Computed values

Calculations on Hf₀.₅Zr₀.₅O₂ (Pca2₁) (epitaxially strained to the (011) plane of the polar phase at -2% biaxial strain, in its own lowest-energy orientation, single Hf₁₆Zr₁₆O₆₄ SQS) with r2SCAN+rVV10 yield a mean Bader charge of Hf of 2.73 e, a mean Bader charge of Zr of 2.69 e and a mean Bader charge of O of -1.35 e.